Calculated properties

Rb$_3$BAs$_2$ (space group C2/c), B-site Ga, doped with 25% gallium by hybrid DFT (HSE06) => lattice parameter a 10.48 Å, b lattice parameter 9.599 Å, c 9.383 Å, average distance from the impurity site to the 2 nearest atoms 2.234 Å, volumetric strain based on volume per atom 5.027 %
Ba$_2$SnBiO$_6$ (space group Fm-3m), neutral Sn-on-Bi antisite defect, 40-atom supercell, elemental reference states by PET-MAD-S 1.6 (machine-learned potential) => energy of formation -2.51 eV
MnGaGe (space group P4/nmm) by PBEsol+DMFT => largest local d moment surviving at long times in the paramagnet 2.410 Bohr magnetons, highest instantaneous on-site magnetic moment of the d electrons 2.900 Bohr magnetons
K$_3$HfTa$_2$O$_9$ (space group P-3m1), Ta-site Sb, substituted fraction x = 1/6 by r²SCAN+D3(BJ)-ATM+SOC => density of electronic states g(E) within roughly 0.4 eV on either side of the Fermi level 0.402 states/eV per atom
Sc$_2$Te (space group C2/m), (100)-oriented surface, 15.0 Å thick film by DFT (r2SCAN) => E$_{vac}$ − E$_F$ 3.65 eV
CoPdZn$_2$ (space group P4/mmm), (110)-oriented surface, 4.1 Å thick film by DFT (r2SCAN) => γ$_{surf}$ 1.27 J/m^2
SrIn$_2$P$_2$ (space group R-3m) by vdW-DF3-opt1 => computed highest occupied to lowest unoccupied eigenvalue gap 0.106 eV
Ca$_2$Ni$_4$AlGa$_3$ (space group C222) by DFT (LDA) (remark: doubtful: it includes the strain energy of another functional's geometry) => heat of formation -0.41 eV/atom
Y4SnPTe2 (space group P2/m), neutral Y-on-Sn antisite, 32-atom cell by DFT (r2SCAN) => mean radial displacement of the defect's first coordination shell (positive outward) 0.120 Å, maximum displacement of a host atom from its unrelaxed position 0.546 Å
ScSbTe (space group I4/mmm), (100) surface, 8.3 Å film by DFT-PBEsol (remark: doubtful) => E$_{vac}$ − E$_F$ 4.56 eV
Ca$_6$Zn$_5$Sn (space group Immm), (001)-oriented surface, 7.7 Å thick film by r²SCAN+D3(BJ) => density of electronic states g(E) within roughly 0.2 eV on either side of the Fermi level 0.728 states/eV per atom
ScHfSn, thin (100)-oriented layer, ~8 Å thick ({110} of the parent tetragonal lattice), outermost Sc replaced by Zr by DFT (r2SCAN) => density of electronic states g(E) within roughly 0.2 eV on either side of the Fermi level 1.014 states/eV per atom